Calculated properties

crystal; space group; system; functional; remark; result
GaAl2P2As; Imm2; (010) surface, 11.7 Å film; DFT (r2SCAN); -; computed band gap 1.31 eV
ordered In₀.₇₅Al₀.₂₅As; Cm, monoclinic; (010) slab, 4.2 Å film; HSE06@PBE; -; electron affinity χ 3.37 eV
InGa₂As₂Sb; P3m1, trigonal; (112̄0) slab, 6.4 Å film; DFT-PBEsol; -; surface energy per unit area 0.52 J m-2
Co₂C (dicobalt carbide); Pnnm, orthorhombic; -; DFT (LDA); -; N(E) within ~0.4 eV of EF 0.857 states/eV per atom
NbAs; I41md; (100) surface, 6.9 Å film; HSE03; doubtful: the k-mesh, or the interpolation on it, may be too coarse; work function Φ 4.64 eV
ordered W₀.₅Mo₀.₅N; Pmm2, orthorhombic; -; DFT (r2SCAN); -; N(E) within ~0.4 eV of EF 0.523 states/eV per atom
ordered Sn₀.₅Ge₀.₅; C2/m, monoclinic; (100) slab, 16.1 Å film; DFT-PBE; -; N(E) within ~0.2 eV of EF 0.449 states/eV per atom
LiMgPdHg; F4̄3m, cubic; -; DFT-PBEsol; doubtful: it includes the strain energy of another functional's geometry; formation enthalpy -0.47 eV atom⁻¹
TiN (titanium nitride); -; (001) slab, 10.6 Å film; RPBE; doubtful: it includes the strain energy of another functional's geometry; surface energy per unit area 0.97 J m-2
NbSnS₃Se; Cm, monoclinic; sheet, 2 layers; optB88-vdW; -; N(E) within ~0.2 eV of EF 0.194 states/eV per atom
Si₂CGe; R3m, rhombohedral; (112̄0) slab, 10.0 Å film; DFT (r2SCAN); -; work function Φ 4.57 eV
WS₂ (tungsten disulfide); P6₃/mmc, hexagonal; sheet, 2 layers; PBE+D3(BJ); -; "average nearest-neighbor distance ⟨dNN⟩ 2.409 Å; thickness excluding van der Waals radii 9.242 Å; average layer spacing d_avg 6.087 Å"